DFT results

Compound, Space group, Method, Result
ruthenium iridium silicide (RuIrSi4), R-3m, GGA-PBE, ρ 7.272 g/cm^3; average Ir-site bond length (8 nearest neighbors) 2.478 Å
lead hafnium oxide (PbHfO3), P4mm, GGA-PBE, ρ 9.807 g/cm^3; mean nearest-neighbour distance 2.161 Å; length of lattice vector a 4.163 Å; cell length c 4.238 Å; minimum Pb–neighbor distance d_min 2.593 Å
MgZnO2, P3m1, GGA-PBEsol, ρ 4.259 g/cm^3; mean nearest-neighbour distance 1.973 Å; length of lattice vector a 3.265 Å; cell length c 15.42 Å; average Mg-site bond length (4 nearest neighbors) 1.972 Å
MoNbN2, P3m1, LDA, ρ 7.414 g/cm^3; mean nearest-neighbour distance 1.948 Å; length of lattice vector a 3.079 Å; cell length c 5.917 Å; average Mo-site bond length (4 nearest neighbors) 2.006 Å
Hg2AsI, R3m, PBE+D3(BJ), ρ 7.367 g/cm^3; mean nearest-neighbour distance 2.698 Å; length of lattice vector a 4.533 Å; cell length c 22.92 Å; average Hg-site bond length (first coordination sphere) 2.602 Å
barium bismuth tantalum sulfide (Ba2BiTaS6), Fm-3m, GGA-PBE, ρ 5.263 g/cm^3; mean nearest-neighbour distance 2.696 Å; length of lattice vector a 10.26 Å; average S-site bond length (first coordination sphere) 2.428 Å
thallium rubidium lead iodide (TlRbPb2I6), P4/mmm, GGA-PBEsol, ρ 5.069 g/cm^3; mean nearest-neighbour distance 3.343 Å; length of lattice vector a 6.203 Å; cell length c 12.48 Å; average Rb-site bond length (12 nearest neighbors) 4.549 Å
Y2Hf2O7, C2/m, GGA-PBEsol, ρ 6.118 g/cm^3; mean nearest-neighbour distance 2.009 Å; length of lattice vector a 6.858 Å; lattice constant b 9.419 Å; cell length c 5.516 Å; conventional-cell β 99.85 deg